Simulation summary

Compound	Space group	System	Functional	Effective mass of electrons [m₀]	expt.
O₉Pb₃Ti₂Zr	Cmmm	-	DFT-r2SCAN	0.75	-
cubic perovskite PbSnO3	Pm-3m	on the lattice of CaSnO3	RPBE	0.22	-
Hf₄LiNaO₁₂Sc₂	Pm	-	DFT-PBEsol	1.62	-
quartz (silicon dioxide)	P3₂21	-	DFT (LDA)	0.49	SiO2 (amorphous): electron mass 0.5 m_e (film, tunnelling effective mass, thermally grown thin oxide, Fowler-Nordheim tunnelling)